Calculated properties

hydroxylated m-HfO₂(1̄11) slab with 2.3 singly coordinated and 2.3 bridge-bonded OH groups per nm² of surface, O atom (bonded to C) of intact adsorbed Mo(CO)6, coverage 0.76 per nm² | r2SCAN ΔSCF on r2SCAN+rVV10 geometries (remark: its lab check passed, but had no case like this; a bond of the surface opens) | E_B(O 1s) (adsorbate-free surface E_vac = 0, calibrated to one experimental line) 538.00 eV | O 1s binding energy shift relative to the substrate peak 2.79 eV | O 1s BE shift from the substrate line (initial-state part only) 2.20 eV | final-state contribution to the O 1s core-level shift relative to the substrate peak 0.59 eV
(101) surface of α-cristobalite SiO₂ with a single-silanol density of 4.9 nm⁻², surface O atom (bonded to Si, and to Hf of the adsorbate; 0.3 Å below the adsorbate-free surface's top heavy atom) beside the adsorbed product of the step O-HfI3* + NH3 → O-HfI2(NH2)* + HI (earlier: HfI4 binds at O-H and loses I as HI), coverage 0.61 per nm² | HSE06 ΔSCF on r2SCAN+rVV10 geometries (remark: its lab check passed, but had no case like this; the product may have lower forms) | E_B(O 1s) (adsorbate-free surface E_vac = 0, calibrated to one experimental line) 537.07 eV | O 1s binding energy shift relative to the substrate peak -0.88 eV
bare α-Al2O3(0001), surface O atom (bonded to 2 Al, and to W of the adsorbate; 0.3 Å above the adsorbate-free surface's top heavy atom) beside reacted WF6 (split into F4W (on Al and O) and 2 × F (on Al)), coverage 0.73 per nm² | HSE06 ΔSCF on r2SCAN+rVV10 geometries (remark: its lab check passed, but had no case like this; other products may be lower; less sure, as electrons probably drifted into a level that the hole pulls down) | E_B(O 1s) (adsorbate-free surface E_vac = 0, calibrated to one experimental line) 537.14 eV | O 1s binding energy shift relative to the substrate peak 1.90 eV